Calculated properties

1. cubic Al3Hf3C in Fd-3m: DFT (r2SCAN) net moment 0.0 μB per atom
2. Hf5CrSb2 in I4/mcm: DFT (r2SCAN) net moment 0.0 μB per atom
3. chalcopyrite MgGeAs2: r2SCAN+rVV10 net moment 0.0 μB per atom
4. Dy3Y2Se7 in C2/m: DFT (r2SCAN) (remark: 4f moments left out) net moment 0.0 μB per atom
5. orthorhombic Ti2NiO5 in Cmcm: r2SCAN+U net moment 0.0 μB per atom
6. orthorhombic Au4Pd3 in Immm: r2SCAN+rVV10 net moment 0.0 μB per atom
7. monoclinic Pb3Sr2O8 in C2/m: hybrid DFT (HSE06) net moment 0.0 μB per atom
8. MgHg4O5 in P3m1: r2SCAN+rVV10 (remark: the magnetic order is undecided) net moment 0.0 μB per atom
9. monoclinic NiSc2Si in P21/m: r2SCAN+rVV10 net moment 0.0 μB per atom
10. orthorhombic Nb2HfC2 in Immm: r2SCAN+rVV10 net moment 0.0 μB per atom
11. tetragonal MnNiMgO4 in P4122: r2SCAN+U net moment 0.1 μB per atom
12. neodymium iron garnet (Fe5Nd3O12): r2SCAN+U (remark: 4f moments left out) net moment 0.2 μB per atom
13. VSiAs in P4/nmm: DFT (r2SCAN) net moment 0.0 μB per atom
14. monoclinic Cd5HgO6 in C2/m: DFT (r2SCAN) net moment 0.0 μB per atom
15. rhombohedral Ti15CoS32 in R3m: DFT (r2SCAN) net moment 0.0 μB per atom
16. tetragonal NaKSe in P4/nmm: r2SCAN+rVV10 net moment 0.0 μB per atom
17. Ra2NdTaO6 in Fm-3m: DFT (r2SCAN) (remark: 4f moments left out) net moment 0.0 μB per atom
18. orthorhombic AlTi3B4 in Pmmm: DFT (r2SCAN) net moment 0.0 μB per atom
19. monoclinic TaAlCa2O6 in P21/c: DFT (r2SCAN) net moment 0.0 μB per atom
20. V2Mn3Si3O12 garnet: r2SCAN+U (remark: the magnetic order is undecided) net moment 0.9 μB per atom
21. ZrTaOs in P4/nmm: DFT (r2SCAN) net moment 0.0 μB per atom
22. monoclinic Al3YN4 in Cm: DFT (r2SCAN) net moment 0.0 μB per atom
23. orthorhombic Cs2Te in Pnma: r2SCAN+rVV10 net moment 0.0 μB per atom
24. InGaSe3 in P61: DFT (r2SCAN) net moment 0.0 μB per atom
25. orthorhombic CoMg2Gd in Cmcm: DFT (r2SCAN) (remark: the magnetic order is undecided) net moment 1.6 μB per atom
26. rhombohedral Cd2BiSbO6 in R3: DFT (r2SCAN) net moment 0.0 μB per atom
27. InTaF6 in Fm-3m: r2SCAN+rVV10 net moment 0.0 μB per atom
28. orthorhombic PdCa3N in Pnma: DFT (r2SCAN) net moment 0.0 μB per atom
29. rhombohedral Cu16LuGd15O48 in R3: hybrid DFT (HSE06) (remark: the magnetic order is undecided) net moment 0.1 μB per atom
30. triclinic Nb8PdCo7La8Ca8O48 in P1: r2SCAN+U net moment 0.0 μB per atom
31. tetragonal Sn2Pu in I41/amd: DFT (r2SCAN) net moment 0.0 μB per atom
32. monoclinic CoZr2Si2 in C2/m: DFT (r2SCAN) net moment 0.0 μB per atom